{"formula": "clean Cu(111) single-crystal surface", "case": "ordered monolayer of the alcohol C18H38O (R-OH → RO* + ½ H2, R = octadecyl), coverage 3.64 molecules nm⁻², 1 per surface cell", "xc": "optB88-vdW on rev-vdW-DF2 geometries", "remark": "not checked against measurements", "average reaction energy per adsorbate (uncoated surface and gas as reference, negative = favourable) [eV]": -2.30}
{"formula": "bare (0001) surface of α-Al₂O₃", "case": "ordered monolayer of the thiol C11H25NS (R-SH → RS* + H*, R = 11-aminoundecyl, H* on a surface anion), coverage 3.41 molecules nm⁻², 2 per surface cell", "xc": "r2SCAN+rVV10 on rev-vdW-DF2 geometries", "remark": "not checked against measurements", "average reaction energy per adsorbate (uncoated surface and gas as reference, negative = favourable) [eV]": -2.44}